one-OH-one-H-per-dimer Si(100)-(2×1) with all OH on the same side of the row, etch step (*Si)2(*SiH)Si(OH) + HF(g) + H2O(g) → (*Si)(*SiH)SiF(OH) + *SiH + H2O(g) (HF breaking the Si-Si back bond, with H2O as the proton's relay), 1.18 nm² cell; r²SCAN+rVV10; lower bound on the transition state's imaginary frequency: 129 cm-1
silanol-terminated SiO₂(101) in the α-cristobalite structure, α_OH = 4.9 OH/nm² (single silanols only), reaction O-Hf(NEtMe)3* + iPrOH → O-Hf(NEtMe)2(OiPr)* + HNEtMe (co-reactant's ligand exchange; following O-H* + Hf(NEtMe)4 → O-Hf(NEtMe)3* + HNEtMe; the grafted Hf is bonded to one O and one OH of the surface), 1.63 nm² cell; r²SCAN+rVV10 (remark: the saddle covers only part of the step); lower bound on the transition state's imaginary frequency: 635 cm-1